First-principles data

PBEsol gives ZrP₂ (zirconium diphosphide) (Pnma, #62) a density of states N(E) averaged over approximately E_F ± 0.4 eV of 0.185 states/eV per atom.